DFT results

C17H16BrNO (space group P21); r2SCAN+rVV10; valence-band separation E_v1 − E_v2: 0.04 eV